According to MACE-MPA-0 (machine-learned potential), H2YGaO4 (space group Pm) has an incompressibility of 115 GPa.
At the LDA level, Ba2TiRuO6 (barium titanium ruthenium oxide) (space group P4/mmm) shows an incompressibility of 204 GPa.
According to SevenNet-l3i5 (machine-learned potential), intermetallic CoAl4 (space group R-3m) has an incompressibility of 98 GPa.
According to RPBE, Mg3CdO4 (space group P-43m) has an incompressibility of 97 GPa.